DFT results

AlGaInSb3(100) (Imm2) (6.7 Å film) was studied in DFT-PBEsol, where its avg. NN distance rNN equals 2.692 Å, its film thickness (nucleus to nucleus) equals 5.108 Å and its shortest interatomic distance equals 2.648 Å.
Within DFT (LDA), AlGa3SrBa(11-20) (P3m1) (8.8 Å film) is found to have an average DOS within approximately ±0.2 eV of the Fermi level of 0.793 states/eV per atom.
Within MS2, WGeSi (I4mm) (remark: doubtful: the average over energy may be far from the value at the Fermi level itself, and can even change the other way) is found to have an average DOS within approximately ±0.4 eV of the Fermi level of 0.184 states/eV per atom.
Within DFT (r2SCAN), a neutral V_{K} center in CdKSb (P4/nmm) (24-atom cell) is found to have an average nearest-neighbor outward relaxation at the defect site of -0.029 Å and a largest displacement of a host atom of 0.098 Å.